First-principles data

At the DFT-r2SCAN level, a neutral Cu vacancy defect (VCu) in CuGaZr (No. 216) (copper-rich environment) shows an E<sub>form</sub> of 1.4 eV. At the r²SCAN, against HSE06's band edges level, interstitial H in Ba3Si2Te6 (R-3c) shows a depth of the donor charge transition level from the CBM of 1.18 eV, an acceptor ionisation energy (E<sub>A</sub> − E<sub>V</sub>) of 1.20 eV, an ionization energy of the deepest defect level, measured from the nearer band edge of 1.18 eV and a defect formation energy of interstitial hydrogen in the +1 charge state for E<sub>F</sub> at the top of the valence band of 0.52 eV. At the DFT-r2SCAN level, Al<sub>2</sub>LiMg<sub>2</sub>PTe<sub>4</sub> (No. 14) shows a modulus of rigidity of 16 GPa and an elastic modulus of 41 GPa. At the PET-MAD level, a (001)-oriented AuBr<sub>28</sub>C<sub>15</sub>Hf<sub>30</sub>SbTe surface (No. 8) shows an E<sub>ads</sub>(H<sub>2</sub>O, molecular) (MLIP energies and geometries) of -0.65 eV. According to DFT-r2SCAN, the (122) surface of Ca2Zr3O8 (P-1) has a H<sub>2</sub> adsorption energy ΔE<sub>ads</sub> in the molecular state from r2SCAN of -0.12 eV. At the PET-MAD, on structures that it relaxed and DFT didn't level, a (0001)-oriented Rh<sub>7</sub>Ru<sub>5</sub> surface (No. 166) (remark: on the RuRh3 side of (0001), nearest to Rh and Ru) shows an activation energy for dissociative chemisorption of N<sub>2</sub>(g) (ML potential energies and geometries) of 1.44 eV, a dissociation barrier of adsorbed N<sub>2</sub> (MLIP, on MLIP-relaxed structures) of 2.15 eV and an energy of the N<sub>2</sub> dissociation transition state, optimised and evaluated with a machine-learned interatomic potential of 1.44 eV. At the DFT-r2SCAN level, the (02-27) surface of Sc5Pd4Pt5ZnSn4 (P3m1) shows a surface energy of 1.3 J m-2. At the the study of a defect (r²SCAN, against HSE06's band edges) level, interstitial Cl in GaAl5O9 (C2/m) shows a defect formation energy (DFE) with E<sub>F</sub> at the center of the band gap, under defect-favoring growth conditions of 6.85 eV and a mid-gap formation enthalpy ΔH<sub>f</sub> of the Cl interstitial (Δμ_Cl = 0 relative to the element) of 5.65 eV. At the r²SCAN+rVV10 level, ordered BeHf<sub>0.5</sub>Zr<sub>0.5</sub>Te (No. 38) shows a formation enthalpy of -0.7 eV per atom. At the DFT-r2SCAN level, HIn<sub>24</sub>Ru<sub>8</sub> (No. 71) (spin-restricted) shows an average volume per atom of 22 A^3/atom. At the DFT-r2SCAN level, InIrTi<sub>2</sub> (No. 139) (remark: the magnetic order is undecided) shows a largest atomic magnetic moment of 0.52 Bohr magnetons, a spontaneous magnetization of 0.00 T, an absolute spin polarisation at the Fermi level of 0.00 % and a magnetic energy difference ΔE = E<sub>other</sub> − E<sub>FM</sub> (lowest-energy other order) of -3 meV per magnetic atom. At the r²SCAN+rVV10 level, K<sub>3</sub>SSbSe<sub>3</sub> (No. 161) shows a mass density of 3.43 g cm⁻³, an energy above the lowest-energy combination of other phases of 1 meV atom⁻¹ and an atomisation energy per atom of 3.13 eV per atom.